With r2SCAN+U, we obtain for AgNi<sub>2</sub>TeO<sub>6</sub> (P1, #1) a crystal density of 6.59 g/cm^3 and an energy relative to the most stable decomposition products of 44 meV atom⁻¹.

Calculations on Au<sub>3</sub>Si<sub>4</sub>P<sub>4</sub>H (R3m, #160) with DFT (r2SCAN) yield a crystal density of 5.64 g/cm^3, an energy relative to the most stable decomposition products of 28 meV atom⁻¹ and a crystal binding energy relative to isolated atoms of 3.92 eV per atom.

With DFT (r2SCAN), we obtain for Hf<sub>3</sub>SnN (Cmcm, #63) a crystal density of 12.63 g/cm^3, an energy relative to the most stable decomposition products of 15 meV atom⁻¹, a crystal binding energy relative to isolated atoms of 6.44 eV per atom and a D(E<sub>F</sub>) of 0.47 per eV per atom.

Calculations on KHg (Pm-3m, #221) with r2SCAN+rVV10 yield a crystal density of 5.74 g/cm^3, an energy relative to the most stable decomposition products of 65 meV atom⁻¹, a crystal binding energy relative to isolated atoms of 1.01 eV per atom and a D(E<sub>F</sub>) of 0.87 per eV per atom. As measured, KHg (KHg type, triclinic, P-1) has a density of 5.47 g/cm³.

Calculations on Rb<sub>3</sub>KAu<sub>3</sub>Br (R-3m, #166) with DFT (r2SCAN) yield a crystal density of 5.88 g/cm^3.

With DFT (r2SCAN), we obtain for RbPr2LuRe2O12 (C2/c) a crystal density of 5.54 g/cm^3 and an energy relative to the most stable decomposition products of 138 meV atom⁻¹.

Calculations on Ba<sub>8</sub>Bi<sub>6</sub>O<sub>21</sub> (P-1, #2) with DFT (r2SCAN) yield a crystal density of 7.57 g/cm^3, an energy relative to the most stable decomposition products of 4 meV atom⁻¹, a crystal binding energy relative to isolated atoms of 4.62 eV per atom and a D(E<sub>F</sub>) of 0.11 per eV per atom.

With hybrid DFT (HSE06), we obtain for GaNb<sub>3</sub>S<sub>6</sub> (Cm, #8) a crystal density of 4.67 g/cm^3 and an energy relative to the most stable decomposition products of 77 meV atom⁻¹.

With r2SCAN+rVV10, we obtain for SrCa2PbTe4 (P4/mmm) a crystal density of 5.41 g/cm^3, an energy relative to the most stable decomposition products of 17 meV atom⁻¹ and a crystal binding energy relative to isolated atoms of 4.01 eV per atom.

With r2SCAN+rVV10, we obtain for Sn<sub>3</sub>SbTe<sub>2</sub> (Immm, #71) a crystal density of 6.67 g/cm^3, an energy relative to the most stable decomposition products of 23 meV atom⁻¹, a crystal binding energy relative to isolated atoms of 3.17 eV per atom and a D(E<sub>F</sub>) of 0.42 per eV per atom.

With DFT (r2SCAN), we obtain for Ga3SiAs3 (R3) a crystal density of 4.90 g/cm^3 and an energy relative to the most stable decomposition products of 41 meV atom⁻¹.

Calculations on Pb<sub>7</sub>Sb<sub>2</sub>F<sub>20</sub> (C2/m, #12) with r2SCAN+rVV10 yield a crystal density of 7.37 g/cm^3, an energy relative to the most stable decomposition products of 27 meV atom⁻¹ and a crystal binding energy relative to isolated atoms of 4.11 eV per atom.

With DFT (r2SCAN), we obtain for NaMgScSe<sub>3</sub> (R3m, #160) a crystal density of 3.80 g/cm^3, an energy relative to the most stable decomposition products of 26 meV atom⁻¹ and a crystal binding energy relative to isolated atoms of 4.10 eV per atom.

Calculations on Tb<sub>5</sub>YN<sub>4</sub> (P-3m1, #164) with DFT (r2SCAN) yield a crystal density of 8.43 g/cm^3, an energy relative to the most stable decomposition products of 27 meV atom⁻¹ and a D(E<sub>F</sub>) of 0.26 per eV per atom.

With DFT (r2SCAN), we obtain for Ba<sub>4</sub>Bi<sub>3</sub>SnO<sub>12</sub> (Im-3m, #229) a crystal density of 7.70 g/cm^3, an energy relative to the most stable decomposition products of 27 meV atom⁻¹, a crystal binding energy relative to isolated atoms of 4.70 eV per atom and a D(E<sub>F</sub>) of 0.12 per eV per atom.

Calculations on ZnGaNbWMoO<sub>8</sub> (Cc, #9) with DFT (r2SCAN) yield a crystal density of 7.40 g/cm^3, an energy relative to the most stable decomposition products of 36 meV atom⁻¹ and a crystal binding energy relative to isolated atoms of 5.78 eV per atom.